{"compound": "CuAl", "space_group": "C2/m, monoclinic", "system": "Cl at a vacancy of Al near Al on Cu's site, replacing one 2a Cu atom, cell with β = 125°", "method": "DFT (r2SCAN)", "remark": "not checked against measurements", "formation energy relative to that of off-center Cl on Cu's site, at the 2a Cu site [eV]": -0.38}